r2SCAN gives Mo substituting for Ta in Zr2TaWC4 (P2/m) (1 in 4) an average DOS within approximately ±0.4 eV of the Fermi level of 0.295 states/eV per atom.
SG4 gives Pd4Ag5 (C2/m) an average DOS within approximately ±0.4 eV of the Fermi level of 0.528 states/eV per atom.
PBEsol predicts that Pb(Mo) in C11b molybdenum digermanide (20% Pb) has an average DOS within approximately ±0.4 eV of the Fermi level of 0.443 states/eV per atom.
AM05 predicts that neutral V(Sn) in LaAu5Ga2Sn (P4/mmm) (36-atom cell) has an average DOS within approximately ±0.4 eV of the Fermi level of 0.380 states/eV per atom.
r2SCAN predicts that Bi(Pd) in TaPd (P4/nmm) (1 in 16) has an average DOS within approximately ±0.4 eV of the Fermi level of 0.641 states/eV per atom.
PBEsol+SOC predicts that As(Si) in ThCr2Si2-type NpCo2Si2 (1 in 10) (remark: not the ground state) has an average DOS within approximately ±0.4 eV of the Fermi level of 1.520 states/eV per atom, a cell spin magnetic moment of 16.59 μB, a highest spin moment of any atom of 2.858 μB and a largest orbital moment magnitude on any atom of 2.848 μB.
HSE06 predicts that LaCoRhPt3 (Imma) (remark: not the ground state) has an average DOS within approximately ±0.4 eV of the Fermi level of 0.407 states/eV per atom, a near-EF spin polarization of -3.48 %, a highest spin moment of any atom of 2.504 μB and an energy of mixing ΔE_mix (reference states: LaRh2Pt3 and LaCo2Pt3, both in space group Cmmm) of -19.48 meV atom⁻¹.
WC predicts that Ag4TeSe2S3 (C2/m) has an average DOS within approximately ±0.4 eV of the Fermi level of 0.460 states/eV per atom.
r2SCAN predicts that neutral V(Y) in Y3NiIn5 (P31m) (27-atom cell) has an average DOS within approximately ±0.4 eV of the Fermi level of 0.429 states/eV per atom.
SOGGA gives Sc2Al4As5Se (C2) an average DOS within approximately ±0.4 eV of the Fermi level of 0.214 states/eV per atom and an energy of mixing ΔE_mix (reference states: Sc6As5Se and Al6As5Se, both in space group C2/m) of 84.79 meV atom⁻¹.
MS-PBEl gives neutral V(Ta) in TaNbN2 (P-3m1) (36-atom cell) an average DOS within approximately ±0.4 eV of the Fermi level of 0.325 states/eV per atom.
PBEsol predicts that Pd8AgZn2 (C2/m) has an average DOS within approximately ±0.4 eV of the Fermi level of 0.823 states/eV per atom.
OFR2 gives Fe5Co (P-3m1) (remark: doubtful: the cells may be in different spin or electronic states, so their differences needn't come from the stated change) an average DOS within approximately ±0.4 eV of the Fermi level of 1.442 states/eV per atom.
r2SCAN predicts that Ni(Mn) (site 1 of 2) in YScMn2CSi2 (Cm) (1 in 8) has an average DOS within approximately ±0.4 eV of the Fermi level of 0.494 states/eV per atom, a near-EF spin polarization of -3.95 %, a cell spin magnetic moment of 10.69 μB and a highest spin moment of any atom of 1.927 μB.
r2SCAN predicts that MgLa2Sn8 (Cmmm) has an average DOS within approximately ±0.4 eV of the Fermi level of 0.523 states/eV per atom.
PBEsol gives Ti substituting for Mn in MnCo2Ge (Fm-3m) (1 in 8) an average DOS within approximately ±0.4 eV of the Fermi level of 0.394 states/eV per atom, a near-EF spin polarization of 53.77 %, a cell spin magnetic moment of 37 μB and a highest spin moment of any atom of 3.050 μB.